- O_i near SiO$_2$/4H-SiC on the polar (0001) and (0001̄) faces (model 3), 0.7 Å into the amorphous SiO2 from interface 1, the Si face, (0001), of 4H-SiC against SiO2, bonded to 1 C + 1 Si at charge +2, bonded to 2 Si at charge -2: HSE06 (remark: one site in one model; this method missed its lab check) isotropic C-13 hyperfine coupling of the atom with the most spin (charge state +1) 33.6 MHz